First-principles data

crystal; system; functional; remark; result
gas-phase reaction SnMeCl3 → SnMeCl2 + Cl; -; a collision-limit estimate on CCSD(T)//PBE0-D3(BJ); not checked against measurements; "maximum possible log10 k∞ at 200 °C, k∞ in s⁻¹ -23.0; maximum possible log10 k∞ at 300 °C, k∞ in s⁻¹ -15.9; maximum possible log10 k∞ at 400 °C, k∞ in s⁻¹ -11.0"
gas-phase reaction SbCl2(NH2) → SbCl2 + NH2; -; a collision-limit estimate on ωB97M-V//PBE0-D3(BJ); not checked against measurements; "maximum possible log10 k∞ at 200 °C, k∞ in s⁻¹ -13.3; maximum possible log10 k∞ at 300 °C, k∞ in s⁻¹ -7.9; maximum possible log10 k∞ at 400 °C, k∞ in s⁻¹ -4.1"
gas-phase reaction TaEt5 → TaEt4 + Et; -; a collision-limit estimate on ωB97M(2)//PBE0-D3(BJ); not checked against measurements; "maximum possible log10 k∞ at 200 °C, k∞ in s⁻¹ -4.4; maximum possible log10 k∞ at 300 °C, k∞ in s⁻¹ 0.0; maximum possible log10 k∞ at 400 °C, k∞ in s⁻¹ 3.1"
gas-phase reaction [Zr(nPr)4]2 → 2 Zr(nPr)4; -; a collision-limit estimate on ωB97M-V//PBE0-D3(BJ); "not checked against measurements; at the collision or kT/h limit"; maximum possible log10 k∞ at 200 °C, k∞ in s⁻¹ 13.0
the gas-phase reaction Mo(NtBu)2(NEtMe)2 → Mo(NtBu)2(NEtMe) + NEtMe; -; a collision-limit estimate on r²SCAN-D4//PBE0-D3(BJ); not checked against measurements; "maximum possible log10 k∞ at 200 °C, k∞ in s⁻¹ -11.6; maximum possible log10 k∞ at 300 °C, k∞ in s⁻¹ -5.8; maximum possible log10 k∞ at 400 °C, k∞ in s⁻¹ -1.8"
gas-phase reaction AlH3(OMe2) → AlH3 + Me2O; -; a collision-limit estimate on ωB97M-V//PBE0-D3(BJ); not checked against measurements; "maximum possible log10 k∞ at 200 °C, k∞ in s⁻¹ 6.1; maximum possible log10 k∞ at 300 °C, k∞ in s⁻¹ 8.0; maximum possible log10 k∞ at 400 °C, k∞ in s⁻¹ 9.2"
the gas-phase reaction Zr(NMe2)3(hmds) → Zr(NMe2)3 + hmds; hmds: bis(trimethylsilyl)amido; a collision-limit estimate on r²SCAN-D4//PBE0-D3(BJ); not checked against measurements; "maximum possible log10 k∞ at 200 °C, k∞ in s⁻¹ -25.9; maximum possible log10 k∞ at 300 °C, k∞ in s⁻¹ -17.6; maximum possible log10 k∞ at 400 °C, k∞ in s⁻¹ -11.8"
gas-phase reaction WOF4(thf) → WOF4 + THF; thf: tetrahydrofuran; a collision-limit estimate on ωB97M-V//PBE0-D3(BJ); not checked against measurements; "maximum possible log10 k∞ at 200 °C, k∞ in s⁻¹ 7.3; maximum possible log10 k∞ at 300 °C, k∞ in s⁻¹ 9.2; maximum possible log10 k∞ at 400 °C, k∞ in s⁻¹ 10.6"
gas-phase reaction SnMe4 → SnMe3 + Me; -; a collision-limit estimate on ωB97M(2)//PBE0-D3(BJ); not checked against measurements; "maximum possible log10 k∞ at 200 °C, k∞ in s⁻¹ -14.2; maximum possible log10 k∞ at 300 °C, k∞ in s⁻¹ -8.4; maximum possible log10 k∞ at 400 °C, k∞ in s⁻¹ -4.4"
the gas-phase reaction GeF4(NH2Me) → GeF4 + MeNH2; -; a collision-limit estimate on ωB97M-V//PBE0-D3(BJ); not checked against measurements; "maximum possible log10 k∞ at 200 °C, k∞ in s⁻¹ 8.2; maximum possible log10 k∞ at 300 °C, k∞ in s⁻¹ 9.9; maximum possible log10 k∞ at 400 °C, k∞ in s⁻¹ 11.0"
gas-phase reaction Ge(OH)4 → Ge(OH)3 + OH; -; a collision-limit estimate on ωB97M(2)//PBE0-D3(BJ); not checked against measurements; "maximum possible log10 k∞ at 200 °C, k∞ in s⁻¹ -30.3; maximum possible log10 k∞ at 300 °C, k∞ in s⁻¹ -21.8; maximum possible log10 k∞ at 400 °C, k∞ in s⁻¹ -15.8"
gas-phase reaction AlCl2(acac) → AlCl(acac) + Cl; acac: acetylacetonato; a collision-limit estimate on r²SCAN-D4//PBE0-D3(BJ); not checked against measurements; "maximum possible log10 k∞ at 200 °C, k∞ in s⁻¹ -39.8; maximum possible log10 k∞ at 300 °C, k∞ in s⁻¹ -29.8; maximum possible log10 k∞ at 400 °C, k∞ in s⁻¹ -22.8"
gas-phase reaction MnCp(CO)2(thf) → MnCp(CO)2 + THF; thf: tetrahydrofuran; a collision-limit estimate on ωB97M(2)//PBE0-D3(BJ); "not checked against measurements; far from the other functionals; a ground state's spin is unsure"; "maximum possible log10 k∞ at 200 °C, k∞ in s⁻¹ 2.1; maximum possible log10 k∞ at 300 °C, k∞ in s⁻¹ 5.3; maximum possible log10 k∞ at 400 °C, k∞ in s⁻¹ 7.5"
gas-phase reaction Lu(OMe)3 → Lu(OMe)2 + OMe; -; a collision-limit estimate on PBE0-D3(BJ); not checked against measurements; "maximum possible log10 k∞ at 200 °C, k∞ in s⁻¹ -28.6; maximum possible log10 k∞ at 300 °C, k∞ in s⁻¹ -20.5; maximum possible log10 k∞ at 400 °C, k∞ in s⁻¹ -14.8"
gas-phase reaction Co(MeCp)2 → Co(MeCp) + MeCp; -; a collision-limit estimate on ωB97M-V//PBE0-D3(BJ); "not checked against measurements; unsure, as CCSD(T) disagrees; a ground state's spin is unsure"; "maximum possible log10 k∞ at 200 °C, k∞ in s⁻¹ -17.7; maximum possible log10 k∞ at 300 °C, k∞ in s⁻¹ -11.0; maximum possible log10 k∞ at 400 °C, k∞ in s⁻¹ -6.3"
gas-phase reaction SiH3(OMe) → SiH3 + OMe; -; a collision-limit estimate on ωB97M(2)//PBE0-D3(BJ); not checked against measurements; "maximum possible log10 k∞ at 200 °C, k∞ in s⁻¹ -32.8; maximum possible log10 k∞ at 300 °C, k∞ in s⁻¹ -23.9; maximum possible log10 k∞ at 400 °C, k∞ in s⁻¹ -17.7"
gas-phase reaction CF3Cl → CF2Cl + F; -; a collision-limit estimate on ωB97M-V//PBE0-D3(BJ); not checked against measurements; "maximum possible log10 k∞ at 200 °C, k∞ in s⁻¹ -38.5; maximum possible log10 k∞ at 300 °C, k∞ in s⁻¹ -28.6; maximum possible log10 k∞ at 400 °C, k∞ in s⁻¹ -21.6"
gas-phase reaction SiF3(dmp) → SiF3 + dmp; dmp: 3-dimethylaminopropyl; a collision-limit estimate on ωB97M(2)//PBE0-D3(BJ); not checked against measurements; "maximum possible log10 k∞ at 200 °C, k∞ in s⁻¹ -26.8; maximum possible log10 k∞ at 300 °C, k∞ in s⁻¹ -18.4; maximum possible log10 k∞ at 400 °C, k∞ in s⁻¹ -12.6"
gas-phase reaction Co(tBu-dad)2 → Co(tBu-dad) + tBu-dad; tBu-dad: 1,4-di-tert-butyl-1,4-diazabutadiene; a collision-limit estimate on ωB97M(2)//PBE0-D3(BJ); "not checked against measurements; a ground state's spin is unsure"; "maximum possible log10 k∞ at 200 °C, k∞ in s⁻¹ -13.5; maximum possible log10 k∞ at 300 °C, k∞ in s⁻¹ -7.4; maximum possible log10 k∞ at 400 °C, k∞ in s⁻¹ -3.1"
gas-phase reaction GeH3(NEtMe) → GeH3 + NEtMe; -; a collision-limit estimate on r²SCAN-D4//PBE0-D3(BJ); not checked against measurements; "maximum possible log10 k∞ at 200 °C, k∞ in s⁻¹ -10.2; maximum possible log10 k∞ at 300 °C, k∞ in s⁻¹ -5.2; maximum possible log10 k∞ at 400 °C, k∞ in s⁻¹ -1.7"
the gas-phase reaction GeMe2(OMe)2 → GeMe(OMe)2 + Me; -; a collision-limit estimate on ωB97M(2)//PBE0-D3(BJ); not checked against measurements; "maximum possible log10 k∞ at 200 °C, k∞ in s⁻¹ -19.1; maximum possible log10 k∞ at 300 °C, k∞ in s⁻¹ -12.5; maximum possible log10 k∞ at 400 °C, k∞ in s⁻¹ -7.8"
gas-phase reaction GeMe3F → GeMe2F + Me; -; a collision-limit estimate on PBE0-D3(BJ); not checked against measurements; "maximum possible log10 k∞ at 200 °C, k∞ in s⁻¹ -17.8; maximum possible log10 k∞ at 300 °C, k∞ in s⁻¹ -11.4; maximum possible log10 k∞ at 400 °C, k∞ in s⁻¹ -6.9"
the gas-phase reaction WF3Cl3 → WF3Cl2 + Cl; -; a collision-limit estimate on ωB97M(2)//PBE0-D3(BJ); not checked against measurements; "maximum possible log10 k∞ at 200 °C, k∞ in s⁻¹ -10.7; maximum possible log10 k∞ at 300 °C, k∞ in s⁻¹ -5.8; maximum possible log10 k∞ at 400 °C, k∞ in s⁻¹ -2.3"
gas-phase reaction ZnCl(OSiMe3) → ZnCl + OSiMe3; -; a collision-limit estimate on r²SCAN-D4//PBE0-D3(BJ); not checked against measurements; "maximum possible log10 k∞ at 200 °C, k∞ in s⁻¹ -26.3; maximum possible log10 k∞ at 300 °C, k∞ in s⁻¹ -18.5; maximum possible log10 k∞ at 400 °C, k∞ in s⁻¹ -13.0"
gas-phase reaction Pd(thd)2 → Pd(thd) + thd; thd: 2,2,6,6-tetramethyl-3,5-heptanedionato; a collision-limit estimate on ωB97M-V//PBE0-D3(BJ); not checked against measurements; "maximum possible log10 k∞ at 200 °C, k∞ in s⁻¹ -14.5; maximum possible log10 k∞ at 300 °C, k∞ in s⁻¹ -7.9; maximum possible log10 k∞ at 400 °C, k∞ in s⁻¹ -3.2"
gas-phase reaction AlHMe2 → AlMe2 + H; -; a collision-limit estimate on r²SCAN-D4//PBE0-D3(BJ); not checked against measurements; "maximum possible log10 k∞ at 200 °C, k∞ in s⁻¹ -21.1; maximum possible log10 k∞ at 300 °C, k∞ in s⁻¹ -14.5; maximum possible log10 k∞ at 400 °C, k∞ in s⁻¹ -9.9"
the gas-phase reaction [ZnCl(OAc)]2 → 2 ZnCl(OAc); -; a collision-limit estimate on ωB97M-V//PBE0-D3(BJ); not checked against measurements; "maximum possible log10 k∞ at 200 °C, k∞ in s⁻¹ 6.8; maximum possible log10 k∞ at 300 °C, k∞ in s⁻¹ 9.0; maximum possible log10 k∞ at 400 °C, k∞ in s⁻¹ 10.5"
gas-phase reaction Mn(hfac)2 → Mn(hfac) + hfac; hfac: hexafluoroacetylacetonato; a collision-limit estimate on r²SCAN-D4//PBE0-D3(BJ); not checked against measurements; "maximum possible log10 k∞ at 200 °C, k∞ in s⁻¹ -29.5; maximum possible log10 k∞ at 300 °C, k∞ in s⁻¹ -20.6; maximum possible log10 k∞ at 400 °C, k∞ in s⁻¹ -14.3"
gas-phase reaction AsH2(SMe) → AsH2 + SMe; -; a collision-limit estimate on ωB97M-V//PBE0-D3(BJ); not checked against measurements; "maximum possible log10 k∞ at 200 °C, k∞ in s⁻¹ -8.1; maximum possible log10 k∞ at 300 °C, k∞ in s⁻¹ -3.6; maximum possible log10 k∞ at 400 °C, k∞ in s⁻¹ -0.5"
gas-phase reaction CoCl2(NMe3) → CoCl2 + NMe3; -; a collision-limit estimate on CCSD(T)//PBE0-D3(BJ); not checked against measurements; "maximum possible log10 k∞ at 200 °C, k∞ in s⁻¹ 1.7; maximum possible log10 k∞ at 300 °C, k∞ in s⁻¹ 4.4; maximum possible log10 k∞ at 400 °C, k∞ in s⁻¹ 6.3"
the gas-phase reaction InCl2(OtBu) → InCl2 + OtBu; -; a collision-limit estimate on CCSD(T)//PBE0-D3(BJ); not checked against measurements; "maximum possible log10 k∞ at 200 °C, k∞ in s⁻¹ -14.1; maximum possible log10 k∞ at 300 °C, k∞ in s⁻¹ -8.2; maximum possible log10 k∞ at 400 °C, k∞ in s⁻¹ -4.0"
the gas-phase reaction SnCp2 → SnCp + Cp; -; a collision-limit estimate on ωB97M-V//PBE0-D3(BJ); not checked against measurements; "maximum possible log10 k∞ at 200 °C, k∞ in s⁻¹ -9.1; maximum possible log10 k∞ at 300 °C, k∞ in s⁻¹ -3.9; maximum possible log10 k∞ at 400 °C, k∞ in s⁻¹ -0.3"